Q: What does r2SCAN+rVV10 with HSE06 band edges give for monoclinic La2SiO5(100)/cubic HfO2(110)?
A: The hole barrier from La2SiO5 into HfO2 is -0.150 eV and the electron barrier from HfO2 into La2SiO5 is 0.660 eV.

Q: What does r2SCAN+rVV10 with HSE06 band edges give for Pm-3m TlBr(110) on P42/mnm SnO2(110)?
A: The hole barrier from TlBr into SnO2 is 1.77 eV and the electron barrier from SnO2 into TlBr is 0.766 eV.

Task: estimate the r2SCAN+rVV10 with HSE06 band edges result for orthorhombic Ba2ZnBi2(011)/rhombohedral Sb2TeSe2(0001), lattice match 2.
Answer: hole barrier from Ba2ZnBi2 into Sb2TeSe2 1.37 eV and electron barrier from Sb2TeSe2 into Ba2ZnBi2 0.896 eV

Task: estimate the r2SCAN+rVV10 with HSE06 band edges result for cubic ZnAl2O4(100)/cubic ZnCr2O4(100).
Answer: hole barrier from ZnAl2O4 into ZnCr2O4 -1.15 eV and electron barrier from ZnCr2O4 into ZnAl2O4 0.629 eV

Q: What does r2SCAN+rVV10 with HSE06 band edges give for rhombohedral BaTiO3(11-20)/cubic ZnGa2O4(110)?
A: The hole barrier from BaTiO3 into ZnGa2O4 is 0.392 eV and the electron barrier from ZnGa2O4 into BaTiO3 is -0.361 eV.

Task: estimate the r2SCAN+rVV10 with HSE06 band edges result for hexagonal MoS2(0001)/tetragonal KrF2(112).
Answer: hole barrier from MoS2 into KrF2 3.81 eV and electron barrier from KrF2 into MoS2 0.617 eV

Q: What does r2SCAN+rVV10 with HSE06 band edges give for tetragonal PdS(110)/cubic K2Pt(110), lattice match 2?
A: The hole barrier from PdS into K2Pt is 0.125 eV and the electron barrier from K2Pt into PdS is -0.819 eV.

Task: estimate the r2SCAN+rVV10 with HSE06 band edges result for cubic CdSe(100)/tetragonal PrOI(001) (remark: 4f levels left out).
Answer: hole barrier from CdSe into PrOI 1.26 eV and electron barrier from PrOI into CdSe -1.67 eV

Q: What does r2SCAN+rVV10 with HSE06 band edges give for tetragonal MgF2(110)/orthorhombic Ca3GeO(011), lattice match 4?
A: The hole barrier from MgF2 into Ca3GeO is -7.61 eV and the electron barrier from Ca3GeO into MgF2 is 1.41 eV.

Q: What does r2SCAN+rVV10 with HSE06 band edges give for hexagonal K3P(0001)/tetragonal K2PtCl4(001)?
A: The hole barrier from K3P into K2PtCl4 is 2.12 eV and the electron barrier from K2PtCl4 into K3P is -0.0780 eV.

Task: estimate the r2SCAN+rVV10 with HSE06 band edges result for hexagonal MoS2(0001)/cubic InAs(110), lattice match 2.
Answer: hole barrier from MoS2 into InAs -0.463 eV and electron barrier from InAs into MoS2 0.693 eV

Q: What does r2SCAN+rVV10 with HSE06 band edges give for I-42d ZnSiAs2(100) on Fd-3m MgAl2O4(100)?
A: The hole barrier from ZnSiAs2 into MgAl2O4 is 4.21 eV and the electron barrier from MgAl2O4 into ZnSiAs2 is -1.37 eV.

Q: What does r2SCAN+rVV10 with HSE06 band edges give for tetragonal AuI(001)/cubic Cu2O(111)?
A: The hole barrier from AuI into Cu2O is -0.105 eV and the electron barrier from Cu2O into AuI is 0.0446 eV.

Task: estimate the r2SCAN+rVV10 with HSE06 band edges result for SiO2(100) (I-42d)/cubic Sc2O3(110).
Answer: hole barrier from SiO2 into Sc2O3 -1.42 eV and electron barrier from Sc2O3 into SiO2 0.725 eV

Q: What does r2SCAN+rVV10 with HSE06 band edges give for TiO2(101) (I41/amd)/orthorhombic Ta3N5(001), lattice match 2?
A: The hole barrier from TiO2 into Ta3N5 is -2.19 eV and the electron barrier from Ta3N5 into TiO2 is -0.834 eV.

Task: estimate the r2SCAN+rVV10 with HSE06 band edges result for P63mc AlN(11-20) on Fd-3m Si(110).
Answer: hole barrier from AlN into Si -2.83 eV and electron barrier from Si into AlN 1.70 eV
Experimentally, the interface of Si with AlN has a valence band offset of 2.8 eV (in size, film, XPS) and a conduction band offset of 2.3 eV (AlN's edge is the higher, film, evaluated from XPS band alignment).

Q: What does r2SCAN+rVV10 with HSE06 band edges give for trigonal Nd2O2Se(01-11)/cubic Si(100) (remark: 4f levels left out)?
A: The hole barrier from Nd2O2Se into Si is -1.41 eV and the electron barrier from Si into Nd2O2Se is 0.461 eV.

Task: estimate the r2SCAN+rVV10 with HSE06 band edges result for cubic Bi4Ge3O12(110)/rhombohedral LaAlO3(11-20).
Answer: hole barrier from Bi4Ge3O12 into LaAlO3 -0.922 eV and electron barrier from LaAlO3 into Bi4Ge3O12 -1.58 eV

Q: What does r2SCAN+rVV10 with HSE06 band edges give for cubic GeTe(100)/tetragonal TbPO4(110) (remark: 4f levels left out)?
A: The hole barrier from GeTe into TbPO4 is 4.42 eV and the electron barrier from TbPO4 into GeTe is -3.21 eV.

Task: estimate the r2SCAN+rVV10 with HSE06 band edges result for Pm-3m ScF3(100) on Pm-3m BaSnO3(100).
Answer: hole barrier from ScF3 into BaSnO3 -5.85 eV and electron barrier from BaSnO3 into ScF3 0.355 eV

Q: What does r2SCAN+rVV10 with HSE06 band edges give for trigonal HfS2(0001)/hexagonal MoSe2(0001)?
A: The hole barrier from HfS2 into MoSe2 is -1.50 eV and the electron barrier from MoSe2 into HfS2 is -1.05 eV.

Task: estimate the r2SCAN+rVV10 with HSE06 band edges result for tetragonal CdZnTe2(100) [zincblende (110)]/cubic InAs(110).
Answer: hole barrier from CdZnTe2 into InAs -0.0948 eV and electron barrier from InAs into CdZnTe2 1.14 eV

Task: estimate the r2SCAN+rVV10 with HSE06 band edges result for cubic TiPtSn(110)/cubic ZnTe(110).
Answer: hole barrier from TiPtSn into ZnTe 0.909 eV and electron barrier from ZnTe into TiPtSn 0.0812 eV

Task: estimate the r2SCAN+rVV10 with HSE06 band edges result for F-43m ZnTe(110) on C2/c Bi2Ti4O11(201).
Answer: hole barrier from ZnTe into Bi2Ti4O11 1.91 eV and electron barrier from Bi2Ti4O11 into ZnTe 0.386 eV

Q: What does r2SCAN+rVV10 with HSE06 band edges give for cubic AgBr(100)/tetragonal NdOBr(001) (remark: 4f levels left out)?
A: The hole barrier from AgBr into NdOBr is 2.04 eV and the electron barrier from NdOBr into AgBr is -1.51 eV.

Task: estimate the r2SCAN+rVV10 with HSE06 band edges result for rhombohedral NiCl2(0001)/rhombohedral Al2O3(0001).
Answer: hole barrier from NiCl2 into Al2O3 -1.10 eV and electron barrier from Al2O3 into NiCl2 -5.06 eV

Task: estimate the r2SCAN+rVV10 with HSE06 band edges result for rhombohedral YI3(0001)/tetragonal TmOI(001) (remark: 4f levels left out).
Answer: hole barrier from YI3 into TmOI -0.218 eV and electron barrier from TmOI into YI3 -0.851 eV

Task: estimate the r2SCAN+rVV10 with HSE06 band edges result for tetragonal K2HgO2(001)/tetragonal CuInS2(110).
Answer: hole barrier from K2HgO2 into CuInS2 -0.368 eV and electron barrier from CuInS2 into K2HgO2 1.73 eV

Q: What does r2SCAN+rVV10 with HSE06 band edges give for P4/nmm WO3(001) on R-3m SrCN2(01-12)?
A: The hole barrier from WO3 into SrCN2 is -1.80 eV and the electron barrier from SrCN2 into WO3 is -4.55 eV.

Q: What does r2SCAN+rVV10 with HSE06 band edges give for F-43m CdTe(110) on F-43m ScPdSb(110), fit 2?
A: The hole barrier from CdTe into ScPdSb is -1.31 eV and the electron barrier from ScPdSb into CdTe is -0.419 eV.

Task: estimate the r2SCAN+rVV10 with HSE06 band edges result for R-3m Sb2Te3(0001) on R-3 CaPdF6(01-12).
Answer: hole barrier from Sb2Te3 into CaPdF6 3.98 eV and electron barrier from CaPdF6 into Sb2Te3 -0.242 eV

Q: What does r2SCAN+rVV10 with HSE06 band edges give for P-3m1 Cs2PtC2(10-10) on F-43m ZnSe(110)?
A: The hole barrier from Cs2PtC2 into ZnSe is 2.83 eV and the electron barrier from ZnSe into Cs2PtC2 is 2.00 eV.